Simulation summary

Crystal & Space group & System & Method & Remark & Result \\
\hline
MoSi$_2$N$_4$ & P6$_3$/mmc & - & r2SCAN+rVV10 & - & E$_f$ -1.17 eV/atom \\
Fe$_4$NiGa & C2/m & - & DFT-r2SCAN & - & maximum local magnetic moment 2.78 μ_B; magnetization 1.81 T; abs(P(E$_F$)) 49 %; energy by which FM order is favored over the best competing order 104 meV per magnetic atom \\
WNi$_5$Cu$_3$ & Amm2 & (0 0 1)-oriented surface & RPBE & - & ΔE_H (RPBE) -0.04 eV; E$_{ads}$ of OH (RPBE) 0.11 eV; RPBE-calculated ΔE$_{ads}$(H) − ΔE$_{ads}$(OH) -0.15 eV \\
BaIn$_2$SiS$_6$ & P3$_1$ & (11$\bar{2}$0)-oriented surface, against: water & HSE06, as a correction to r2SCAN+rVV10 & from the mean of two faces 0.3 eV apart & HSE06-calculated ionization energy (IE) 6.48 eV; EA (HSE06) 3.14 eV \\
V$_2$Re & I4/mmm & - & DFT (LDA) & - & mean atomic volume 13.0 Å^3/atom \\
SrLaAlTiO$_6$ & Pmmm & (0 1 1)-oriented surface & DFT-r2SCAN & - & surface energy γ 1.38 J m⁻² \\
ZnTaReON$_3$ & P$\bar{4}$m2 & - & DFT-r2SCAN & - & mean atomic volume 11.4 Å^3/atom \\
Fe$_7$Co$_2$ & P$\bar{3}$m1 & (01$\bar{1}$3)-oriented surface & DFT-r2SCAN & - & surface energy γ 2.61 J m⁻² \\